B2 AlRu (Pm-3m, No. 221) by r2SCAN meta-GGA -> average DOS within approximately ±0.2 eV of the Fermi level 0.780 states/eV per atom, mean Fermi speed 5.677 10⁵ m/s
SrFe2As2 (I4/mmm, No. 139) by DFT (PBEsol) -> average DOS within approximately ±0.2 eV of the Fermi level 0.579 states/eV per atom
TiAl4 (Immm, No. 71) by revPBE -> average DOS within approximately ±0.2 eV of the Fermi level 0.672 states/eV per atom
Ti3Nb2N5 (Immm, No. 71) by LDA (VWN) -> average DOS within approximately ±0.2 eV of the Fermi level 0.446 states/eV per atom
SbVSe4 (P2/m, No. 10) by DFT-LDA (remark: doubtful: the cell's symmetry or starting geometry may have kept it from a lower structure) -> average DOS within approximately ±0.2 eV of the Fermi level 0.521 states/eV per atom, spin polarization ratio near the Fermi energy 29.91 %, highest spin moment of any atom 0.312 Bohr magnetons
β-AuSe by DFT (PBEsol) -> average DOS within approximately ±0.2 eV of the Fermi level 0.167 states/eV per atom, mean Fermi speed 5.196 10⁵ m/s
Nb2RuPt (110) surface (P4/mmm, No. 123), d_slab = 8.1 Å by r2SCAN meta-GGA -> average DOS within approximately ±0.2 eV of the Fermi level 0.918 states/eV per atom
WGeSi (110) surface (I4mm, No. 107), d_slab = 9.2 Å by DFT (PBE) -> average DOS within approximately ±0.2 eV of the Fermi level 0.591 states/eV per atom
LaCuSbO (100) surface (P4/nmm, No. 129), d_slab = 8.2 Å by DFT (PBE) -> average DOS within approximately ±0.2 eV of the Fermi level 0.382 states/eV per atom
NbVC (11-20) surface (P3m1, No. 156), d_slab = 7.6 Å by DFT-LDA -> average DOS within approximately ±0.2 eV of the Fermi level 0.789 states/eV per atom
VAl (P4/mmm), (110) surface, 11.3 Å film by DFT (PBE) -> average DOS within approximately ±0.2 eV of the Fermi level 0.719 states/eV per atom
NbW2CrP2 (P4mm), (110) surface, 6.8 Å film by r2SCAN meta-GGA (remark: doubtful) -> average DOS within approximately ±0.2 eV of the Fermi level 0.534 states/eV per atom
Co3Ag (100) surface (I4/mmm, No. 139), d_slab = 7.4 Å by DFT (PBE) -> average DOS within approximately ±0.2 eV of the Fermi level 1.141 states/eV per atom, spin polarization ratio near the Fermi energy -75.02 %, highest spin moment of any atom 1.805 Bohr magnetons
MoAlSi (P3_212, No. 153) by r2SCAN meta-GGA -> average DOS within approximately ±0.2 eV of the Fermi level 0.485 states/eV per atom
CaAg (100) surface (Cmcm, No. 63), d_slab = 4.1 Å by vdW-DF-C09 (remark: doubtful) -> average DOS within approximately ±0.2 eV of the Fermi level 0.340 states/eV per atom
B11 TiAg (P4/nmm) by DFT (PBEsol) (remark: doubtful) -> average DOS within approximately ±0.2 eV of the Fermi level 0.496 states/eV per atom, mean Fermi speed 3.607 10⁵ m/s